First-principles data

With r²SCAN+rVV10, we obtain for ScPoI in Pmmn a hole density of states mass of 1.0 m_e, an effective density of valence states at 300 K of 2.6e+19 per cm³ and a distance to the next valence band of 0.41 eV.